Relaxed structures from a DFT study of a neutral Pb atom on Si's site in clean Si(001)-2×1, with its top layer of P

They can include metastable forms and reference structures, such as a clean host or a free molecule. Learned potentials proposed many of the starting structures, and made any amorphous part.

A slab (H32P16PbSi207), relaxed in r2SCAN+rVV10 with the first 64 atoms held:
256
Lattice="15.3748 0 0 0 15.3748 0 0 0 32.5" pbc="T T F"
H 1.133 1.922 6
H 2.711 1.922 6
H 4.977 1.922 6
H 6.554 1.922 6
H 8.82 1.922 6
H 10.398 1.922 6
H 12.664 1.922 6
H 14.242 1.922 6
H 1.133 5.766 6
H 2.711 5.766 6
H 4.977 5.766 6
H 6.554 5.766 6
H 8.82 5.766 6
H 10.398 5.766 6
H 12.664 5.766 6
H 14.242 5.766 6
H 1.133 9.609 6
H 2.711 9.609 6
H 4.977 9.609 6
H 6.554 9.609 6
H 8.82 9.609 6
H 10.398 9.609 6
H 12.664 9.609 6
H 14.242 9.609 6
H 1.133 13.453 6
H 2.711 13.453 6
H 4.977 13.453 6
H 6.554 13.453 6
H 8.82 13.453 6
H 10.398 13.453 6
H 12.664 13.453 6
H 14.242 13.453 6
Si 0 1.922 6.968
Si 3.844 1.922 6.968
Si 7.687 1.922 6.968
Si 11.531 1.922 6.968
Si 0 5.766 6.968
Si 3.844 5.766 6.968
Si 7.687 5.766 6.968
Si 11.531 5.766 6.968
Si 0 9.609 6.968
Si 3.844 9.609 6.968
Si 7.687 9.609 6.968
Si 11.531 9.609 6.968
Si 0 13.453 6.968
Si 3.844 13.453 6.968
Si 7.687 13.453 6.968
Si 11.531 13.453 6.968
Si 0 0 8.327
Si 3.844 0 8.327
Si 7.687 0 8.327
Si 11.531 0 8.327
Si 0 3.844 8.327
Si 3.844 3.844 8.327
Si 7.687 3.844 8.327
Si 11.531 3.844 8.327
Si 0 7.687 8.327
Si 3.844 7.687 8.327
Si 7.687 7.687 8.327
Si 11.531 7.687 8.327
Si 0 11.531 8.327
Si 3.844 11.531 8.327
Si 7.687 11.531 8.327
Si 11.531 11.531 8.327
Si 1.922 0 9.679
Si 5.766 0 9.689
Si 9.609 0 9.679
Si 13.453 0 9.683
Si 1.922 3.843 9.68
Si 5.766 3.843 9.69
Si 9.609 3.843 9.68
Si 13.453 3.843 9.689
Si 1.922 7.687 9.68
Si 5.766 7.687 9.69
Si 9.609 7.687 9.68
Si 13.453 7.687 9.689
Si 1.922 11.532 9.68
Si 5.766 11.531 9.69
Si 9.609 11.532 9.68
Si 13.453 11.532 9.689
Si 1.922 1.921 11.035
Si 9.609 1.921 11.034
Si 13.453 1.917 11.047
Si 1.922 5.765 11.034
Si 9.609 5.765 11.034
Si 1.922 9.61 11.034
Si 9.609 9.61 11.034
Si 1.922 13.454 11.034
Si 9.609 13.454 11.035
Si 13.453 13.458 11.047
Si 5.766 1.92 11.052
Si 5.766 5.765 11.053
Si 13.453 5.766 11.051
Si 5.766 9.609 11.053
Si 13.453 9.609 11.051
Si 5.766 13.454 11.052
Si 0.008 1.916 12.398
Si 3.834 1.92 12.403
Si 7.697 1.92 12.403
Si 11.523 1.916 12.398
Si 0.01 5.765 12.401
Si 3.833 5.765 12.403
Si 7.698 5.765 12.403
Si 11.521 5.765 12.401
Si 0.01 9.61 12.401
Si 3.833 9.61 12.403
Si 7.698 9.61 12.403
Si 11.521 9.61 12.401
Si 0.008 13.459 12.398
Si 3.834 13.455 12.403
Si 7.697 13.455 12.403
Si 11.523 13.459 12.398
Si 0.018 0 13.766
Si 3.828 0 13.767
Si 7.703 0 13.767
Si 11.513 0 13.766
Si 0.01 3.836 13.752
Si 3.827 3.842 13.761
Si 7.704 3.841 13.761
Si 11.522 3.836 13.752
Si 0.016 7.687 13.761
Si 3.826 7.687 13.762
Si 7.705 7.687 13.762
Si 11.515 7.687 13.761
Si 0.01 11.538 13.752
Si 3.827 11.533 13.761
Si 7.704 11.533 13.761
Si 11.521 11.539 13.752
Si 5.766 0 15.094
Si 13.453 0 15.09
Si 1.911 3.83 15.141
Si 5.766 3.842 15.087
Si 9.62 3.83 15.141
Si 13.453 3.842 15.086
Si 5.765 7.687 15.085
Si 13.453 7.687 15.088
Si 1.911 11.545 15.141
Si 5.766 11.533 15.087
Si 9.62 11.545 15.141
Si 13.453 11.533 15.086
Si 1.924 0 15.164
Si 9.607 0 15.164
Si 1.92 7.687 15.156
Si 9.611 7.687 15.156
Si 5.766 1.924 16.439
Si 13.453 1.923 16.434
Si 5.766 5.766 16.43
Si 13.453 5.764 16.432
Si 5.765 9.609 16.43
Si 13.453 9.611 16.432
Si 5.766 13.451 16.439
Si 13.453 13.452 16.434
Si 1.925 1.923 16.537
Si 9.607 1.923 16.537
Si 1.905 5.746 16.509
Si 9.626 5.746 16.509
Si 1.905 9.629 16.509
Si 9.626 9.629 16.509
Si 1.924 13.451 16.537
Si 9.607 13.451 16.537
Si 11.583 1.923 17.844
Si 15.323 1.923 17.843
Si 3.873 5.737 17.81
Si 7.658 5.737 17.81
Si 11.585 5.765 17.843
Si 15.321 5.765 17.843
Si 3.873 9.638 17.81
Si 7.658 9.638 17.81
Si 11.585 9.61 17.843
Si 15.321 9.61 17.843
Si 11.583 13.451 17.843
Si 15.322 13.452 17.843
Si 3.9 1.925 17.854
Si 7.631 1.926 17.854
Si 3.9 13.449 17.854
Si 7.631 13.449 17.854
Si 3.771 7.687 19.085
Si 7.761 7.687 19.085
Si 3.924 0 19.212
Si 7.608 0 19.213
Si 11.606 0 19.201
Si 15.3 0 19.201
Si 3.923 3.847 19.221
Si 7.608 3.847 19.221
Si 11.608 3.845 19.205
Si 15.298 3.845 19.205
Si 11.627 7.687 19.207
Si 15.279 7.687 19.207
Si 3.923 11.528 19.221
Si 7.608 11.528 19.221
Si 11.608 11.53 19.205
Si 15.298 11.53 19.205
Si 1.921 0 20.407
Si 9.61 0 20.407
Si 1.919 3.844 20.411
Si 9.612 3.844 20.412
Si 1.884 7.687 20.417
Si 9.648 7.687 20.417
Si 1.919 11.531 20.411
Si 9.612 11.531 20.411
Si 5.765 0 20.734
Si 13.453 0 20.708
Si 13.453 3.843 20.716
Si 13.453 7.687 20.715
Si 13.453 11.532 20.716
Si 5.766 3.813 20.753
Pb 5.766 7.687 20.775
Si 5.766 11.562 20.753
Si 1.919 1.921 21.695
Si 9.612 1.921 21.695
Si 1.939 5.761 21.705
Si 9.592 5.761 21.705
Si 1.939 9.614 21.705
Si 9.592 9.614 21.705
Si 1.919 13.454 21.695
Si 9.612 13.454 21.695
Si 13.453 1.917 22.13
Si 13.453 5.767 22.131
Si 13.453 9.608 22.131
Si 13.453 13.457 22.13
Si 5.766 1.901 22.161
Si 5.766 13.474 22.161
Si 5.766 5.588 22.333
Si 5.765 9.787 22.333
Si 0.208 1.916 23.252
Si 3.611 1.918 23.273
Si 7.92 1.918 23.273
Si 11.323 1.917 23.252
Si 3.596 5.723 23.331
Si 7.935 5.724 23.331
Si 0.215 5.761 23.252
Si 11.316 5.76 23.252
Si 0.215 9.614 23.252
Si 11.316 9.614 23.252
Si 3.596 9.651 23.331
Si 7.935 9.651 23.331
Si 0.208 13.459 23.252
Si 3.611 13.456 23.273
Si 7.92 13.457 23.273
Si 11.323 13.458 23.252
P 0.754 0 24.531
P 3.053 0 24.54
P 8.477 0 24.54
P 10.776 0 24.531
P 0.722 3.833 24.539
P 10.81 3.833 24.539
P 0.754 7.687 24.531
P 10.776 7.688 24.531
P 0.722 11.542 24.539
P 10.81 11.542 24.539
P 3.014 3.813 24.578
P 8.518 3.813 24.578
P 3.049 7.687 24.574
P 8.481 7.687 24.575
P 3.014 11.562 24.578
P 8.518 11.562 24.578

A slab (H32P16PbSi207), relaxed in r2SCAN+rVV10 with the first 64 atoms held:
256
Lattice="15.3748 0 0 0 15.3748 0 0 0 32.5" pbc="T T F"
H 1.133 1.922 6
H 2.711 1.922 6
H 4.977 1.922 6
H 6.554 1.922 6
H 8.82 1.922 6
H 10.398 1.922 6
H 12.664 1.922 6
H 14.242 1.922 6
H 1.133 5.766 6
H 2.711 5.766 6
H 4.977 5.766 6
H 6.554 5.766 6
H 8.82 5.766 6
H 10.398 5.766 6
H 12.664 5.766 6
H 14.242 5.766 6
H 1.133 9.609 6
H 2.711 9.609 6
H 4.977 9.609 6
H 6.554 9.609 6
H 8.82 9.609 6
H 10.398 9.609 6
H 12.664 9.609 6
H 14.242 9.609 6
H 1.133 13.453 6
H 2.711 13.453 6
H 4.977 13.453 6
H 6.554 13.453 6
H 8.82 13.453 6
H 10.398 13.453 6
H 12.664 13.453 6
H 14.242 13.453 6
Si 0 1.922 6.968
Si 3.844 1.922 6.968
Si 7.687 1.922 6.968
Si 11.531 1.922 6.968
Si 0 5.766 6.968
Si 3.844 5.766 6.968
Si 7.687 5.766 6.968
Si 11.531 5.766 6.968
Si 0 9.609 6.968
Si 3.844 9.609 6.968
Si 7.687 9.609 6.968
Si 11.531 9.609 6.968
Si 0 13.453 6.968
Si 3.844 13.453 6.968
Si 7.687 13.453 6.968
Si 11.531 13.453 6.968
Si 0 0 8.327
Si 3.844 0 8.327
Si 7.687 0 8.327
Si 11.531 0 8.327
Si 0 3.844 8.327
Si 3.844 3.844 8.327
Si 7.687 3.844 8.327
Si 11.531 3.844 8.327
Si 0 7.687 8.327
Si 3.844 7.687 8.327
Si 7.687 7.687 8.327
Si 11.531 7.687 8.327
Si 0 11.531 8.327
Si 3.844 11.531 8.327
Si 7.687 11.531 8.327
Si 11.531 11.531 8.327
Si 1.922 0 9.672
Si 5.766 0 9.69
Si 9.609 0 9.678
Si 13.452 0 9.69
Si 1.922 3.843 9.678
Si 5.766 3.843 9.69
Si 9.609 3.844 9.68
Si 13.453 3.843 9.69
Si 1.922 7.687 9.678
Si 5.766 7.687 9.691
Si 9.609 7.687 9.68
Si 13.453 7.687 9.691
Si 1.922 11.531 9.678
Si 5.766 11.531 9.69
Si 9.609 11.531 9.68
Si 13.453 11.531 9.69
Si 1.922 1.917 11.025
Si 9.609 1.921 11.033
Si 1.922 5.766 11.032
Si 9.609 5.766 11.035
Si 1.922 9.609 11.032
Si 9.609 9.609 11.035
Si 1.922 13.458 11.025
Si 9.609 13.454 11.033
Si 5.767 1.921 11.054
Si 13.452 1.921 11.054
Si 5.766 5.765 11.054
Si 13.453 5.765 11.054
Si 5.765 9.61 11.054
Si 13.453 9.61 11.054
Si 5.767 13.453 11.054
Si 13.452 13.453 11.054
Si 0.016 1.916 12.396
Si 3.828 1.916 12.395
Si 7.701 1.921 12.404
Si 11.518 1.921 12.404
Si 0.013 5.765 12.401
Si 3.831 5.765 12.401
Si 7.699 5.765 12.404
Si 11.52 5.765 12.404
Si 0.013 9.61 12.401
Si 3.831 9.61 12.401
Si 7.699 9.61 12.404
Si 11.52 9.61 12.404
Si 0.016 13.459 12.396
Si 3.828 13.459 12.395
Si 7.701 13.454 12.404
Si 11.518 13.454 12.404
Si 0.018 0 13.763
Si 3.826 0 13.763
Si 7.706 0 13.766
Si 11.513 0 13.765
Si 0.027 3.835 13.75
Si 3.817 3.836 13.75
Si 7.706 3.843 13.763
Si 11.512 3.843 13.764
Si 0.019 7.687 13.762
Si 3.824 7.687 13.762
Si 7.703 7.687 13.764
Si 11.515 7.687 13.764
Si 0.027 11.539 13.75
Si 3.817 11.539 13.75
Si 7.706 11.532 13.764
Si 11.512 11.532 13.764
Si 5.766 0 15.088
Si 13.453 0 15.088
Si 5.754 3.828 15.066
Si 13.465 3.828 15.066
Si 5.762 7.687 15.085
Si 13.456 7.687 15.085
Si 5.753 11.547 15.066
Si 13.465 11.547 15.066
Si 1.922 0 15.161
Si 9.609 0 15.164
Si 1.922 3.841 15.159
Si 9.609 3.847 15.167
Si 1.922 7.687 15.162
Si 9.609 7.687 15.159
Si 1.922 11.534 15.159
Si 9.609 11.528 15.167
Si 5.765 1.921 16.432
Si 13.454 1.921 16.432
Si 5.747 5.743 16.403
Si 13.471 5.743 16.403
Si 5.747 9.631 16.403
Si 13.472 9.631 16.403
Si 5.765 13.454 16.432
Si 13.454 13.454 16.432
Si 1.922 1.921 16.537
Si 9.609 1.923 16.54
Si 1.922 5.763 16.536
Si 9.609 5.773 16.543
Si 1.922 9.611 16.536
Si 9.609 9.602 16.543
Si 1.922 13.454 16.537
Si 9.609 13.452 16.54
Si 3.899 1.921 17.845
Si 7.631 1.923 17.847
Si 11.587 1.923 17.847
Si 15.319 1.921 17.845
Si 7.602 5.743 17.814
Si 11.617 5.743 17.814
Si 3.9 5.762 17.843
Si 15.319 5.762 17.843
Si 3.9 9.613 17.843
Si 7.602 9.632 17.814
Si 11.617 9.632 17.814
Si 15.319 9.613 17.843
Si 3.899 13.454 17.845
Si 7.631 13.452 17.847
Si 11.587 13.451 17.847
Si 15.319 13.454 17.845
Si 7.406 7.687 19.095
Si 11.813 7.687 19.094
Si 3.924 0 19.207
Si 7.608 0 19.209
Si 11.61 0 19.209
Si 15.294 0 19.208
Si 3.923 3.842 19.206
Si 7.604 3.844 19.213
Si 11.614 3.844 19.213
Si 15.295 3.842 19.206
Si 3.906 7.687 19.205
Si 15.313 7.687 19.205
Si 3.923 11.533 19.206
Si 7.605 11.531 19.212
Si 11.614 11.531 19.213
Si 15.295 11.533 19.206
Si 1.922 0 20.402
Si 9.609 0 20.409
Si 1.922 3.842 20.402
Si 9.609 3.788 20.408
Si 1.922 7.687 20.399
Pb 9.61 7.687 20.377
Si 1.922 11.533 20.402
Si 9.609 11.587 20.408
Si 5.767 0 20.727
Si 13.451 0 20.727
Si 5.764 3.838 20.728
Si 13.455 3.839 20.728
Si 5.716 7.687 20.739
Si 13.502 7.687 20.739
Si 5.764 11.536 20.728
Si 13.455 11.536 20.728
Si 1.922 1.921 21.688
Si 9.609 1.895 21.709
Si 1.922 5.765 21.684
Si 1.922 9.609 21.684
Si 1.922 13.454 21.688
Si 9.609 13.48 21.709
Si 9.609 5.6 21.807
Si 9.609 9.775 21.807
Si 5.77 1.919 22.152
Si 13.449 1.919 22.152
Si 5.767 5.756 22.153
Si 13.451 5.756 22.153
Si 5.767 9.619 22.153
Si 13.451 9.619 22.153
Si 5.77 13.456 22.152
Si 13.449 13.456 22.153
Si 0.221 1.92 23.256
Si 3.623 1.921 23.256
Si 7.909 1.915 23.282
Si 11.31 1.916 23.282
Si 7.891 5.73 23.32
Si 11.328 5.729 23.32
Si 0.223 5.763 23.255
Si 3.62 5.762 23.255
Si 0.223 9.612 23.255
Si 3.62 9.612 23.255
Si 7.89 9.645 23.32
Si 11.328 9.645 23.32
Si 0.221 13.455 23.256
Si 3.623 13.454 23.256
Si 7.909 13.46 23.282
Si 11.31 13.459 23.282
P 0.772 0 24.531
P 3.07 0 24.531
P 0.774 3.843 24.53
P 3.071 3.842 24.529
P 0.772 7.687 24.527
P 3.07 7.687 24.526
P 8.462 7.687 24.544
P 10.756 7.688 24.544
P 0.774 11.533 24.53
P 3.071 11.532 24.529
P 8.457 0 24.554
P 10.76 0 24.555
P 8.456 3.799 24.605
P 10.764 3.799 24.605
P 8.456 11.576 24.605
P 10.764 11.575 24.605

A slab (H32P16PbSi207), relaxed in r2SCAN+rVV10 with the first 64 atoms held:
256
Lattice="15.3748 0 0 0 15.3748 0 0 0 32.5" pbc="T T F"
H 1.133 1.922 6
H 2.711 1.922 6
H 4.977 1.922 6
H 6.554 1.922 6
H 8.82 1.922 6
H 10.398 1.922 6
H 12.664 1.922 6
H 14.242 1.922 6
H 1.133 5.766 6
H 2.711 5.766 6
H 4.977 5.766 6
H 6.554 5.766 6
H 8.82 5.766 6
H 10.398 5.766 6
H 12.664 5.766 6
H 14.242 5.766 6
H 1.133 9.609 6
H 2.711 9.609 6
H 4.977 9.609 6
H 6.554 9.609 6
H 8.82 9.609 6
H 10.398 9.609 6
H 12.664 9.609 6
H 14.242 9.609 6
H 1.133 13.453 6
H 2.711 13.453 6
H 4.977 13.453 6
H 6.554 13.453 6
H 8.82 13.453 6
H 10.398 13.453 6
H 12.664 13.453 6
H 14.242 13.453 6
Si 0 1.922 6.968
Si 3.844 1.922 6.968
Si 7.687 1.922 6.968
Si 11.531 1.922 6.968
Si 0 5.766 6.968
Si 3.844 5.766 6.968
Si 7.687 5.766 6.968
Si 11.531 5.766 6.968
Si 0 9.609 6.968
Si 3.844 9.609 6.968
Si 7.687 9.609 6.968
Si 11.531 9.609 6.968
Si 0 13.453 6.968
Si 3.844 13.453 6.968
Si 7.687 13.453 6.968
Si 11.531 13.453 6.968
Si 0 0 8.327
Si 3.844 0 8.327
Si 7.687 0 8.327
Si 11.531 0 8.327
Si 0 3.844 8.327
Si 3.844 3.844 8.327
Si 7.687 3.844 8.327
Si 11.531 3.844 8.327
Si 0 7.687 8.327
Si 3.844 7.687 8.327
Si 7.687 7.687 8.327
Si 11.531 7.687 8.327
Si 0 11.531 8.327
Si 3.844 11.531 8.327
Si 7.687 11.531 8.327
Si 11.531 11.531 8.327
Si 5.766 -0.001 9.691
Si 9.609 -0.001 9.681
Si 1.921 3.843 9.679
Si 5.765 3.843 9.691
Si 9.609 3.843 9.681
Si 13.454 3.843 9.69
Si 1.921 7.688 9.679
Si 5.765 7.688 9.691
Si 9.609 7.688 9.681
Si 13.454 7.688 9.69
Si 1.919 11.537 9.676
Si 5.766 11.532 9.691
Si 9.609 11.532 9.681
Si 13.455 11.536 9.687
Si 1.919 15.369 9.676
Si 13.455 15.37 9.687
Si 1.914 1.914 11.024
Si 9.609 1.92 11.035
Si 13.461 1.915 11.045
Si 1.92 5.766 11.034
Si 9.611 5.766 11.035
Si 1.914 9.617 11.024
Si 9.609 9.611 11.035
Si 13.461 9.616 11.045
Si 1.922 13.453 11.038
Si 9.609 13.453 11.038
Si 5.765 1.92 11.054
Si 5.764 5.766 11.054
Si 13.455 5.766 11.053
Si 5.765 9.611 11.054
Si 5.766 13.453 11.057
Si 13.453 13.453 11.057
Si 0.012 1.919 12.404
Si 3.82 1.907 12.386
Si 7.699 1.922 12.408
Si 11.532 1.908 12.388
Si 0.012 5.766 12.407
Si 3.83 5.766 12.403
Si 7.698 5.766 12.402
Si 11.523 5.766 12.402
Si 0.012 9.612 12.404
Si 3.82 9.625 12.386
Si 7.699 9.609 12.408
Si 11.532 9.623 12.388
Si 0.012 13.453 12.408
Si 3.833 13.453 12.409
Si 7.698 13.453 12.409
Si 11.52 13.453 12.408
Si 3.806 3.822 13.738
Si 11.533 3.824 13.739
Si 3.806 7.709 13.738
Si 11.533 7.707 13.739
Si 0.018 -0.001 13.769
Si 3.826 0 13.768
Si 7.704 0.001 13.77
Si 11.515 0 13.768
Si 0.019 3.841 13.766
Si 7.706 3.847 13.766
Si 0.019 7.69 13.766
Si 7.706 7.684 13.766
Si 0.018 11.532 13.768
Si 3.826 11.531 13.768
Si 7.704 11.53 13.77
Si 11.515 11.531 13.768
Si 5.765 0.002 15.095
Si 13.454 -0.001 15.093
Si 5.737 3.815 15.053
Si 9.639 3.819 15.129
Si 13.456 3.841 15.089
Si 5.737 7.716 15.053
Si 9.639 7.712 15.129
Si 13.456 7.691 15.089
Si 5.765 11.529 15.095
Si 13.454 11.532 15.093
Si 1.922 -0.001 15.167
Si 9.61 0.002 15.167
Si 1.922 3.842 15.165
Si 1.922 7.689 15.165
Si 1.922 11.532 15.167
Si 9.61 11.529 15.167
Si 5.584 5.766 16.306
Si 5.762 1.923 16.446
Si 13.455 1.921 16.439
Si 9.78 5.765 16.423
Si 13.48 5.766 16.434
Si 5.762 9.608 16.446
Si 13.455 9.61 16.439
Si 5.766 13.453 16.441
Si 13.454 13.453 16.44
Si 1.921 1.921 16.543
Si 9.611 1.923 16.546
Si 1.902 5.766 16.545
Si 1.921 9.61 16.543
Si 9.611 9.608 16.546
Si 1.923 13.453 16.544
Si 9.61 13.453 16.542
Si 3.896 1.919 17.856
Si 7.632 1.877 17.859
Si 11.588 1.918 17.851
Si 15.321 1.921 17.852
Si 3.858 5.765 17.855
Pb 7.623 5.766 17.854
Si 11.635 5.765 17.851
Si 15.322 5.766 17.855
Si 3.896 9.613 17.856
Si 11.588 9.614 17.851
Si 15.321 9.61 17.852
Si 7.632 9.654 17.859
Si 3.9 13.453 17.855
Si 7.634 13.453 17.854
Si 11.586 13.453 17.852
Si 15.321 13.453 17.853
Si 15.296 0 19.215
Si 3.928 3.839 19.217
Si 11.609 3.839 19.21
Si 15.298 3.842 19.215
Si 3.928 7.692 19.217
Si 11.609 7.692 19.21
Si 15.298 7.689 19.216
Si 3.923 11.533 19.22
Si 11.609 11.533 19.215
Si 15.296 11.531 19.214
Si 7.609 11.556 19.222
Si 3.923 15.373 19.219
Si 7.609 15.35 19.222
Si 11.609 15.373 19.215
Si 7.604 3.669 19.349
Si 7.605 7.862 19.349
Si 1.921 -0.001 20.415
Si 1.925 3.841 20.415
Si 1.925 7.69 20.415
Si 1.921 11.532 20.415
Si 9.612 11.534 20.42
Si 9.612 15.372 20.42
Si 9.634 3.817 20.454
Si 9.634 7.714 20.454
Si 13.451 -0.001 20.73
Si 13.451 3.841 20.73
Si 13.451 7.69 20.73
Si 5.763 11.534 20.742
Si 13.452 11.532 20.73
Si 5.763 15.372 20.742
Si 5.738 3.811 20.784
Si 5.738 7.721 20.784
Si 1.926 1.919 21.704
Si 9.636 1.902 21.734
Si 1.924 5.766 21.699
Si 9.604 5.766 21.704
Si 1.926 9.612 21.704
Si 9.636 9.63 21.735
Si 1.918 13.453 21.702
Si 9.614 13.453 21.711
Si 13.45 5.766 22.147
Si 5.748 1.899 22.197
Si 13.452 1.919 22.154
Si 5.767 5.766 22.167
Si 5.748 9.633 22.198
Si 13.451 9.612 22.154
Si 5.761 13.453 22.165
Si 13.448 13.453 22.152
Si 0.217 1.919 23.262
Si 3.608 1.905 23.295
Si 7.913 1.915 23.281
Si 11.327 1.905 23.3
Si 0.217 5.766 23.261
Si 3.62 5.765 23.274
Si 7.911 5.766 23.278
Si 11.311 5.765 23.268
Si 0.217 9.611 23.263
Si 3.608 9.627 23.295
Si 7.913 9.616 23.282
Si 11.327 9.627 23.3
Si 0.211 13.454 23.264
Si 3.613 13.453 23.277
Si 7.91 13.454 23.277
Si 11.314 13.452 23.282
P 0.763 3.843 24.537
P 3.06 3.843 24.55
P 8.467 3.842 24.55
P 10.765 3.844 24.548
P 0.761 7.688 24.537
P 3.058 7.688 24.55
P 8.466 7.69 24.55
P 10.764 7.687 24.549
P 0.75 11.534 24.543
P 0.749 15.372 24.543
P 3.047 11.541 24.56
P 8.466 11.537 24.558
P 10.767 11.546 24.573
P 3.046 15.365 24.56
P 8.465 15.369 24.558
P 10.766 15.36 24.573
